DFT results

[GFN1-xTB (tight binding)] B2NP [Pmn21]: calculated band gap = 1.96 eV
[WC] PdV2 [#227]: calculated band gap = 0.00 eV